First-principles data

According to r2SCAN meta-GGA, Sc4SnSbN2 [P-6m2] has a mean atoms-in-molecules (AIM) basin volume for Sc of 10.8 Å^3, a mean atoms-in-molecules (AIM) basin volume for Sn of 31.2 Å^3, a mean atoms-in-molecules (AIM) basin volume for Sb of 30.1 Å^3 and a mean atoms-in-molecules (AIM) basin volume for N of 15.4 Å^3. According to r²SCAN+rVV10, KCdGeBr5 [C2/c, #15] has a calculated VBM–CBM gap of 2.48 eV. According to r2SCAN meta-GGA, MgNi6Al3 [P21/m] has a N_3d(E_F) of Ni in states/(eV·Ni atom) of 0.61 and a N_3p(E_F) of Al in states/(eV·Al atom) of 0.28. According to r2SCAN meta-GGA, CsLiCdP2O7 [Pmc21, #26] has a shear modulus of elasticity of 22.9 GPa, a Young's modulus E of 59.6 GPa, a Poisson's ratio (μ) of 0.30, a crystal density of 3.94 g/cm^3, a bulk modulus −V(∂P/∂V) of 50.0 GPa and an elastic anisotropy index Aᵁ of 0.27. According to r²SCAN+rVV10, C5H4CuN3O [Pnma, #62] has an effective mass of electrons along the crystallographic c axis of 3.0 m_e, an a-axis electron effective mass of 7.1 m_e and a m_e* along b of 23 m_e. According to r2SCAN meta-GGA, Hf3VIn2C2 [P3m1, #156] has a maximum local spin magnetic moment μ_spin within a sphere of 0.92 μ_B. According to r2SCAN meta-GGA, Mg3PdO2(BO3)2 [C2/m] has a shear modulus of elasticity of 76.8 GPa, a Young's modulus E of 197 GPa, a Poisson's ratio (μ) of 0.28, a crystal density of 4.04 g/cm^3, a bulk modulus −V(∂P/∂V) of 150 GPa and an elastic anisotropy index Aᵁ of 0.92. According to r²SCAN+rVV10, LiAgH2F8 [P-1, #2] has a mean atoms-in-molecules (AIM) basin volume for Li of 3.0 Å^3, a mean atoms-in-molecules (AIM) basin volume for Ag of 9.7 Å^3, a mean atoms-in-molecules (AIM) basin volume for H of 1.3 Å^3 and a mean atoms-in-molecules (AIM) basin volume for F of 14.5 Å^3. According to r2SCAN meta-GGA, MnPt8Zn2 [C2/m, #12] has a volume per atom of 14.9 Å³/atom. At the r2SCAN meta-GGA level, Ba2BiPdO6 [C2/m] shows an E_form of -1.72 eV atom⁻¹. At the r2SCAN meta-GGA level, La2Mg3 [P4/mmm, #123] shows a mean atoms-in-molecules (AIM) basin volume for La of 32.5 Å^3 and a mean atoms-in-molecules (AIM) basin volume for Mg of 28.3 Å^3. At the r2SCAN meta-GGA level, Zr6Ti4Al3Sb3 [P-62m] shows a fractional change in magnetic moment per fractional change in volume of 3.76 and a bulk modulus −V(∂P/∂V) of 116 GPa. At the r2SCAN meta-GGA level, Sr2PtRuO6 [C2/m] shows a net magnetic moment μ of 0.00 μ_B/atom. According to r2SCAN meta-GGA, TiTa2W2Mo4 [C2/m] has a principal component of the electric field gradient at the titanium site of 0.28 ×10²¹ V/m², an electric field gradient asymmetry η at the titanium nucleus of 0.39, an absolute value of eQV_zz/h at the titanium nucleus of 1.68 MHz, a frequency of the uppermost Ti NQR line of 0.354 MHz, a principal component of the electric field gradient at the tantalum site of -3.52 ×10²¹ V/m² and an electric field gradient asymmetry η at the tantalum nucleus of 0.53. At the r2SCAN meta-GGA level, MgGa2As2 [R-3m, #166] shows a stiffness coefficient c11 of 129 GPa, a stiffness coefficient c12 of 38.2 GPa, a stiffness coefficient c13 of 33.2 GPa, a stiffness coefficient c33 of 126 GPa, a stiffness coefficient c44 of 30.8 GPa and a stiffness coefficient c14 of 4.2 GPa. According to r²SCAN+U shifted to the HSE06 gap, Mg2CrTaO6 [P21/m] has a long-wavelength index of refraction of 2.05, an ion-clamped dielectric constant of 4.22, a refractive index at 589 nm of 2.10, a Δn (long-wavelength limit) of 0.038, a double refraction for 589 nm light of 0.042 and an Abbe value of 31.